Computed values

We ran transition-state theory on rev-vdW-DF2//r²SCAN+rVV10 on the reaction [C2H3O2]* + Mo(cht)(CO)3 → [C2H3O2]Mo(cht)(CO)2* + CO (Mo(cht)(CO)3 = tricarbonyl(cycloheptatriene)molybdenum) at a full inhibitor layer of acetic acid (bound by AcOH + OH* → C2H3O2* + H2O; 5.4 per nm²) on non-crystalline Al2O3 with 7.2 surface OH groups per square nanometer (1.11 nm² surface unit cell, gas-phase pressure of 10 Pa) (remark: not checked against measurements; an unconfirmed saddle; one patch of a glass that a learned potential made; the reference layer relaxed to a lower form; the slab has a lower form; with estimated vibrations) and found that its log₁₀ of the net reaction rate per surface site (s⁻¹) at 150 °C, side reactions ignored is -14.1, its log₁₀ of the net reaction rate per surface site (s⁻¹) at 250 °C, side reactions ignored is -11.6 and its log₁₀ of the net reaction rate per surface site (s⁻¹) at 350 °C, side reactions ignored is -9.8.

We ran transition-state theory on optB88-vdW//r²SCAN+rVV10 on the reaction [C2H3O2]* + Ru(EtCp)(NC4H4) → EtCp* + [C2H3O2]Ru(NC4H4) (Ru(EtCp)(NC4H4) = (ethylcyclopentadienyl)(pyrrolyl)ruthenium) at a full inhibitor layer of acetic acid (bound by AcOH + NH2* → C2H3O2* + NH3; 4.3 per nm²), less one molecule per cell, on a-Si3N4 with 4.3 NH2/nm² and 4.3 NH/nm² (1.16 nm² surface unit cell, gas-phase pressure of 10 Pa) (remark: not checked against measurements; from a constrained structure, not a true saddle; its edge-sharing tetrahedra may be unusually reactive; one patch of a glass that a learned potential made; the final products' energy is unknown; the slab has a lower form; with estimated vibrations) and found that its log₁₀ of the net reaction rate per surface site (s⁻¹) at 150 °C, side reactions ignored is -48.7, its log₁₀ of the net reaction rate per surface site (s⁻¹) at 250 °C, side reactions ignored is -39.6 and its log₁₀ of the net reaction rate per surface site (s⁻¹) at 350 °C, side reactions ignored is -33.5.

We ran transition-state theory on r²SCAN+rVV10 on the reaction O-H* + HfCp(NMe2)3 → O-Hf(C5H5)(NMe2)2* + HNMe2 (HfCp(NMe2)3 = (cyclopentadienyl)tris(dimethylamido)hafnium) at a full inhibitor layer of butyl(dimethylamino)dimethylsilane (bound by SiMe2(nBu)(NMe2) + H* → SiC6H15* + C2H7N; 2.1 per nm²) on non-crystalline SiO2 with 4.1 surface OH groups per square nanometer (1.45 nm² surface unit cell, gas-phase pressure of 10 Pa) (remark: not checked against measurements; a spectator ligand has slipped on or left its metal; an unconfirmed saddle; one patch of a glass that a learned potential made; the separated products may be too high; the slab has a lower form; with estimated vibrations) and found that its log₁₀ of the net reaction rate per surface site (s⁻¹) at 150 °C, side reactions ignored is -7.4, its log₁₀ of the net reaction rate per surface site (s⁻¹) at 250 °C, side reactions ignored is -6.8 and its log₁₀ of the net reaction rate per surface site (s⁻¹) at 350 °C, side reactions ignored is -6.4.

When the reaction Ru(EtCp)(dmpd) → Ru(dmpd)* + EtCp* (Ru(EtCp)(dmpd) = (2,4-dimethylpentadienyl)(ethylcyclopentadienyl)ruthenium) at a full inhibitor layer of ethanol (bound by EtOH → C2H5O* + ½ H2; 6.7 per nm²) on clean (100) surface of TiN (1.78 nm² surface unit cell, gas-phase pressure of 10 Pa) is calculated with transition-state theory on r²SCAN+rVV10 (remark: not checked against measurements; a surface atom is drawn up, over an unknown barrier; from a constrained structure, not a true saddle; the final products' energy is unknown; with estimated vibrations), the log₁₀ of the net reaction rate per surface site (s⁻¹) at 150 °C, side reactions ignored is -69.6, the log₁₀ of the net reaction rate per surface site (s⁻¹) at 250 °C, side reactions ignored is -56.5 and the log₁₀ of the net reaction rate per surface site (s⁻¹) at 350 °C, side reactions ignored is -47.6.

We ran transition-state theory on rev-vdW-DF2//r²SCAN+rVV10 on the reaction [C5H7O2]* + AlMe2(OiPr) → Me* + [C5H7O2]AlMe(OiPr)* (AlMe2(OiPr) = isopropoxodimethylaluminium) at a full inhibitor layer of acetylacetone (enol) (bound by Hacac → C5H7O2* + ½ H2; 2.7 per nm²) on pristine W(110) (1.48 nm² surface unit cell, gas-phase pressure of 10 Pa) (remark: not checked against measurements; from a constrained structure, not a true saddle; the product can fall back, so it assumes a further step that takes 1 s; with estimated vibrations) and found that its log₁₀ of the net reaction rate per surface site (s⁻¹) at 150 °C, side reactions ignored is -11.3, its log₁₀ of the net reaction rate per surface site (s⁻¹) at 250 °C, side reactions ignored is -12.2 and its log₁₀ of the net reaction rate per surface site (s⁻¹) at 350 °C, side reactions ignored is -12.7.

We ran transition-state theory on ωB97M-V//r²SCAN+rVV10 on the reaction aniline → NHPh* + H* (by N-H scission) on hydroxylated (-111) surface of monoclinic HfO2 with terminal and bridging OH coverages of 2.3 and 2.3 nm⁻², respectively (1.31 nm² surface unit cell, gas-phase pressure of 10 Pa) (remark: r2SCAN+rVV10 missed its lab check on sticking probabilities; the adsorbed and transition states count from slightly different forms of the surface; the product can fall back, so it assumes a further step that takes 1 s; the reference surface relaxed to a lower form; the surface rearranged as it relaxed; with estimated vibrations) and found that its log₁₀ of the net reaction rate per surface site (s⁻¹) at 150 °C, side reactions ignored is -9.4, its log₁₀ of the net reaction rate per surface site (s⁻¹) at 250 °C, side reactions ignored is -7.5, its log₁₀ of the net reaction rate per surface site (s⁻¹) at 350 °C, side reactions ignored is -6.5 and its log₁₀ of the net reaction rate per surface site (s⁻¹) at 450 °C, side reactions ignored is -7.1.

When the reaction SiMe3(OMe) → C4H11OSi* + H* (by C-H scission; SiMe3(OMe) = methoxytrimethylsilane) on pristine Mo(110) (1.12 nm² surface unit cell, gas-phase pressure of 10 Pa) is calculated with transition-state theory on rev-vdW-DF2//r²SCAN+rVV10 (remark: this method missed its lab check on sticking probabilities; assumes that the H is carried off; with estimated vibrations), the log₁₀ of the net reaction rate per surface site (s⁻¹) at 150 °C, side reactions ignored is 4.3, the log₁₀ of the net reaction rate per surface site (s⁻¹) at 250 °C, side reactions ignored is 3.8, the log₁₀ of the net reaction rate per surface site (s⁻¹) at 350 °C, side reactions ignored is 3.1 and the log₁₀ of the net reaction rate per surface site (s⁻¹) at 450 °C, side reactions ignored is 2.6.

We ran transition-state theory on HSE06-D3(BJ)//r²SCAN+rVV10 on the reaction [C2H3O2]H* + Ru(EtCp)2 → [C2H3O2]Ru(EtCp)* + EtCpH (Ru(EtCp)2 = bis(ethylcyclopentadienyl)ruthenium) at a full inhibitor layer of acetic acid (bound by AcOH + OH* → C2H3O2* + H2O; 3.9 per nm²) on non-crystalline Ta2O5 with 4.7 surface OH groups per square nanometer (1.27 nm² surface unit cell, gas-phase pressure of 10 Pa) (remark: not checked against measurements; one patch of a glass that a learned potential made; the reference layer relaxed to a lower form; the slab has a lower form; with estimated vibrations) and found that its log₁₀ of the net reaction rate per surface site (s⁻¹) at 150 °C, side reactions ignored is -12.4, its log₁₀ of the net reaction rate per surface site (s⁻¹) at 250 °C, side reactions ignored is -10.0 and its log₁₀ of the net reaction rate per surface site (s⁻¹) at 350 °C, side reactions ignored is -8.5.

We ran transition-state theory on rev-vdW-DF2//r²SCAN+rVV10 on the reaction Hf(NMe2)4 → C8H23HfN4* + H* (by C-H scission; Hf(NMe2)4 = tetrakis(dimethylamido)hafnium) at a full inhibitor layer of 1,3-dimethylimidazol-2-ylidene (bound by IMe → C5H7N2* + ½ H2; 3.8 per nm²) on pristine Ru(0001) (1.57 nm² surface unit cell, gas-phase pressure of 10 Pa) (remark: not checked against measurements; a higher saddle may lie on the way; a product has no bond to the surface, and might desorb; with estimated vibrations) and found that its log₁₀ of the net reaction rate per surface site (s⁻¹) at 150 °C, side reactions ignored is -34.5, its log₁₀ of the net reaction rate per surface site (s⁻¹) at 250 °C, side reactions ignored is -29.2 and its log₁₀ of the net reaction rate per surface site (s⁻¹) at 350 °C, side reactions ignored is -25.5.

When the reaction [C4H9S]* + AlCl3 → Cl* + [C4H9S]AlCl2* at a full inhibitor layer of butanethiol (bound by BuSH → C4H9S* + ½ H2; 6.1 per nm²), less one molecule per cell, on pristine Cu(111) (1.48 nm² surface unit cell, gas-phase pressure of 10 Pa) is calculated with transition-state theory on r²SCAN+rVV10 (remark: not checked against measurements; from a constrained structure, not a true saddle; the product can fall back, so it assumes a further step that takes 1 s; the top may be a constrained point on the way into the layer; with estimated vibrations), the log₁₀ of the net reaction rate per surface site (s⁻¹) at 150 °C, side reactions ignored is -0.8, the log₁₀ of the net reaction rate per surface site (s⁻¹) at 250 °C, side reactions ignored is -3.0 and the log₁₀ of the net reaction rate per surface site (s⁻¹) at 350 °C, side reactions ignored is -4.5.